At the DFT (r2SCAN) level, the (010) surface of Au3InBi2 [Cmcm] shows a surface energy of 0.55 J/m2.
According to hybrid DFT (HSE06), Li₂SrSiSe₄ [I-42m] has a calculated band gap of 2.84 eV.
At the r²SCAN+U+rVV10 level, Ruddlesden–Popper Sr₄Ti₃O₁₀ shows a volume of 12.6 Å³/atom.
According to DFT (r2SCAN), the (012) facet of GdCoAl₄ [Pmma] has a work function of 4.20 eV.